[TASK] near-interface H interstitial in SiO2/Si(111), 2.5 Å into the Si from interface 2, bonded to 2 Si at charge +1, bonded to 1 Si at charge -1 (remark: one site in one model; shallow levels aren't counted): stable charge with the Fermi level at the VBM of Si = 1 e, stable charge with the Fermi level at the CBM of Si = -1 e